According to MACE-MPA-0 (machine-learned potential), tetragonal ordered In0.5Ga2.5AsN4 (P-42m) has a volume of 13.4 Å³ per atom.